| Compound | System | Theory | Remark | Molecular adsorption energy (negative if bound) [eV] |
|---|---|---|---|---|
| a-SiO2 slab with 4.1 surface OH per nm² | HfCl4 adsorbed on a full inhibitor layer of 1,3-dimethylimidazol-2-ylidene (bound by IMe + H* → C5H9N2*; 0.7 per nm²), 1.45 nm² cell | rev-vdW-DF2//r2SCAN+rVV10 | not checked against measurements; includes a rearrangement of the surface; one patch of a glass that a learned potential made; the slab has a lower form | -1.97 |